DFT results

ThPb3 (space group Pm-3m) by DFT (r2SCAN) -> r2SCAN square-wire resistivity ρ (w = 8 nm, T = 300 K) 38.3 uOhm cm
RbPdPb (space group #11) by DFT (r2SCAN) -> r2SCAN square-wire resistivity ρ (w = 8 nm, T = 300 K) 51.5 uOhm cm
Th2RuN3 (space group #71) by DFT (r2SCAN) -> r2SCAN square-wire resistivity ρ (w = 8 nm, T = 300 K) 8.8 uOhm cm
Au3Cd (space group #194) by DFT (r2SCAN) -> r2SCAN square-wire resistivity ρ (w = 8 nm, T = 300 K) 15.8 uOhm cm
HfZnAl2 (space group #152) by DFT (r2SCAN) -> r2SCAN square-wire resistivity ρ (w = 8 nm, T = 300 K) 24.1 uOhm cm
Zr2AsN (space group #194) by DFT (r2SCAN) -> r2SCAN square-wire resistivity ρ (w = 8 nm, T = 300 K) 50.7 uOhm cm
La2H5 (space group #123) by DFT (r2SCAN) -> r2SCAN square-wire resistivity ρ (w = 8 nm, T = 300 K) 83.7 uOhm cm
Th2AsS (space group #166) by DFT (r2SCAN) -> r2SCAN square-wire resistivity ρ (w = 8 nm, T = 300 K) 34.6 uOhm cm
Y3GaN (space group Pm-3m) by DFT (r2SCAN) -> r2SCAN square-wire resistivity ρ (w = 8 nm, T = 300 K) 55.1 uOhm cm
Lu3As2Te (space group #71) by DFT (r2SCAN) -> r2SCAN square-wire resistivity ρ (w = 8 nm, T = 300 K) 33.2 uOhm cm
Zr2Ga3 (space group Fdd2) by DFT (r2SCAN) -> r2SCAN square-wire resistivity ρ (w = 8 nm, T = 300 K) 40.6 uOhm cm
LiCo2Si (space group #225) by DFT (r2SCAN) -> r2SCAN square-wire resistivity ρ (w = 8 nm, T = 300 K) 13.0 uOhm cm